Calculated properties

Compound & System & Functional & Average in-plane Young's modulus Y$_{2D}$ [N/m] \\
\hline
SnSe$_{2}$ & nanosheet & MACE-MPA-0 (machine-learned potential) & 49.51 \\
ZrSe$_{2}$ & nanosheet & GGA-PBEsol & 64.25 \\
In$_{2}$Bi$_{2}$SeTe$_{5}$ & nanosheet & GGA-PBEsol & 48.98 \\
GeS & nanosheet & GGA-PBEsol & 32.45 \\
AlSe & nanosheet & r²SCAN & 35.33 \\
Ga$_{2}$ZnS$_{4}$ & nanosheet & PBE+D3 & 108.8 \\
GaTe & nanosheet & GGA-PBEsol & 58.67 \\
ordered In$_{0.5}$Ga$_{0.5}$Se & nanosheet & LDA & 62.66 \\
WS$_{2}$ & nanosheet & SCAN & 150.8 \\
MoSSe & nanosheet & Stillinger-Weber (force field) & 96.61 \\
ordered In$_{0.5}$Ga$_{0.5}$Te & nanosheet & r2SCAN+SOC & 51.75 \\
WTe$_{2}$ & nanosheet & PET-OMat-S (machine-learned potential) & 79.77 \\
Mo2S3Se & sheet & PET-MAD-S 1.6 (machine-learned potential) & 117.8 \\
InTe & nanosheet & MACE-MPA-0 (machine-learned potential) & 38.70 \\
GaSe & nanosheet & GGA-PBE & 66.23 \\
ZrSSe & sheet & r²SCAN & 73.62 \\
ordered W$_{0.5}$Mo$_{0.5}$Te$_{2}$ & nanosheet & PET-MAD-S 1.6 (machine-learned potential) & 74.41 \\
SnSSe & nanosheet & GGA-PBE & 59.21 \\
C & nanosheet & GFN1-xTB (tight binding) & 346.1 \\
AlTe & sheet & LDA & 21.75 \\
BSb & nanosheet & WC & 89.35 \\
SnS$_{2}$ & nanosheet & MACE-MPA-0 (machine-learned potential) & 64.17 \\
AlBN2 & sheet & r²SCAN & 158.4 \\
GaTlSSe & nanosheet & GGA-PBEsol & 57.45 \\
MoTe$_{2}$ & nanosheet & rSCAN & 82.94 \\
CdSe & sheet & PET-OMAD-S (machine-learned potential) & 25.90 \\
AlBAs$_{2}$ & nanosheet & PET-OMat-S (machine-learned potential) & 66.03 \\
ZrS$_{2}$ & nanosheet & MACE-MPA-0 (machine-learned potential) & 71.06 \\
GaS & nanosheet & LDA & 90.30 \\
InS & nanosheet & GGA-PBEsol & 57.44 \\
Bi$_{2}$Se$_{3}$ & nanosheet & MACE-MPA-0+D3(BJ) (machine-learned potential) & 47.28 \\
Ge & nanosheet & GGA-PBE & 49.94 \\